{"compound": "D03 Fe3Ge", "system": "+2.4% uniaxial strain along [111], other dimensions held", "method": "PBEsol", "remark": "without LO-TO splitting", "ω_max(Γ) [cm-1]": 264}
{"compound": "Mg2Al2Se3Te2", "space_group": "P-3m1", "method": "PBEsol+D3(BJ)", "remark": "without LO-TO splitting", "ω_max(Γ) [cm-1]": 475}
{"compound": "VSc3O4Br4", "space_group": "Fmm2, No. 42", "system": "at 6 GPa", "method": "r²SCAN+D3(BJ)", "remark": "without LO-TO splitting", "ω_max(Γ) [cm-1]": 702}
{"compound": "Al2GaInSb4", "space_group": "Cm, No. 8", "method": "MACE-MPA-0 (machine-learned potential)", "remark": "without LO-TO splitting", "ω_max(Γ) [cm-1]": 289}
{"compound": "ZnPd3", "space_group": "Pm-3m, No. 221", "system": "+1.5% biaxial strain in the (001) plane, other dimensions held", "method": "HSE06", "remark": "without LO-TO splitting", "ω_max(Γ) [cm-1]": 204}
{"compound": "Ti2N", "space_group": "P-31m, No. 162", "method": "PBEsol", "remark": "without LO-TO splitting", "ω_max(Γ) [cm-1]": 605}
{"compound": "ScGe2", "space_group": "Cmcm", "system": "+2% biaxial strain in the (001) plane", "method": "PBEsol", "remark": "without LO-TO splitting", "ω_max(Γ) [cm-1]": 267}
{"compound": "La2O2Se", "space_group": "P-3m1, No. 164", "method": "PBEsol", "remark": "without LO-TO splitting", "ω_max(Γ) [cm-1]": 387}
{"compound": "Y3SbSe2", "space_group": "Immm, No. 71", "method": "HSE06", "remark": "without LO-TO splitting", "ω_max(Γ) [cm-1]": 221}
{"compound": "AlIn3S6", "space_group": "Cm, No. 8", "system": "+2.4% shear strain between [100] and [010]", "method": "HSE06+D3(BJ)", "remark": "without LO-TO splitting", "ω_max(Γ) [cm-1]": 556}
{"compound": "SnLaRbBr6", "space_group": "P312, No. 149", "method": "r2SCAN", "remark": "without LO-TO splitting", "ω_max(Γ) [cm-1]": 164}
{"compound": "AlLaLi2O4", "space_group": "I-42m, No. 121", "system": "+2.4% biaxial strain in the (110) plane", "method": "r²SCAN+D3(BJ)", "remark": "without LO-TO splitting", "ω_max(Γ) [cm-1]": 692}
{"compound": "ZrLiRbF6", "space_group": "P312, No. 149", "system": "on the lattice of RbLiTiF6", "method": "PBEsol", "remark": "without LO-TO splitting", "ω_max(Γ) [cm-1]": 583}
{"compound": "KNaZn2Bi2", "space_group": "P4mm", "method": "HSE06", "remark": "without LO-TO splitting", "ω_max(Γ) [cm-1]": 170}
{"compound": "Rb2PdOSe", "space_group": "Imm2", "method": "PBEsol", "remark": "without LO-TO splitting", "ω_max(Γ) [cm-1]": 415}
{"compound": "InB3As4", "space_group": "P-4m2", "method": "LDA", "remark": "without LO-TO splitting", "ω_max(Γ) [cm-1]": 671}
{"compound": "W2Rh", "space_group": "Fd-3m", "system": "on the lattice of Cr2Rh", "method": "PBEsol", "remark": "without LO-TO splitting", "ω_max(Γ) [cm-1]": 453}
{"compound": "Ga5NAs4", "space_group": "R3m, No. 160", "method": "PET-OMAD-S (machine-learned potential)", "remark": "without LO-TO splitting", "ω_max(Γ) [cm-1]": 569}
{"compound": "Ni3MgS4", "space_group": "P-43m, No. 215", "system": "+1.5% shear strain between [001] and [110]", "method": "PET-OMat-S (machine-learned potential)", "remark": "without LO-TO splitting", "ω_max(Γ) [cm-1]": 444}
{"compound": "Ag2CdGeTe4", "space_group": "I-4", "method": "PET-MAD-S 1.6 (machine-learned potential)", "remark": "without LO-TO splitting", "ω_max(Γ) [cm-1]": 204}
{"compound": "AlGaY2", "space_group": "Fm-3m, No. 225", "method": "PBEsol", "remark": "without LO-TO splitting", "ω_max(Γ) [cm-1]": 253}
{"compound": "CdAgLaSb2", "space_group": "P3m1, No. 156", "system": "at 2 GPa", "method": "PBEsol", "remark": "without LO-TO splitting", "ω_max(Γ) [cm-1]": 157}
{"compound": "As2Se3", "space_group": "C2/m, No. 12", "method": "PET-OMat-S+D3(BJ) (machine-learned potential)", "remark": "without LO-TO splitting", "ω_max(Γ) [cm-1]": 246}
{"compound": "AuPt2Mo", "space_group": "P4/mmm, No. 123", "method": "SevenNet-l3i5 (machine-learned potential)", "remark": "without LO-TO splitting", "ω_max(Γ) [cm-1]": 268}
{"compound": "PbMg2ZnSeTe3", "space_group": "Amm2", "method": "HSE06", "remark": "without LO-TO splitting", "ω_max(Γ) [cm-1]": 221}
{"compound": "Mo2Si3C5", "space_group": "R3m, No. 160", "system": "-0.5% uniaxial strain along [0001]", "method": "PBEsol", "remark": "without LO-TO splitting", "ω_max(Γ) [cm-1]": 793}
{"compound": "CaF2-type NiSi2", "system": "+2.25% shear strain between [110] and [001]", "method": "optB88-vdW", "remark": "without LO-TO splitting", "ω_max(Γ) [cm-1]": 309}
{"compound": "Zn3CdS2Se2", "space_group": "R3m, No. 160", "method": "HSE06", "remark": "without LO-TO splitting", "ω_max(Γ) [cm-1]": 320}
{"compound": "InGa2P3", "space_group": "P63mc", "method": "r2SCAN", "remark": "without LO-TO splitting", "ω_max(Γ) [cm-1]": 386}
{"compound": "CdLiRbO2", "space_group": "C2/m, No. 12", "system": "+1% biaxial strain in the (001) plane", "method": "PBEsol", "remark": "without LO-TO splitting", "ω_max(Γ) [cm-1]": 489}
{"compound": "Rh3Zr2Si", "space_group": "R-3m, No. 166", "method": "PBEsol", "remark": "without LO-TO splitting", "ω_max(Γ) [cm-1]": 408}
{"compound": "NiSn2F6", "space_group": "P-3, No. 147", "method": "BEEF-vdW", "remark": "without LO-TO splitting", "ω_max(Γ) [cm-1]": 378}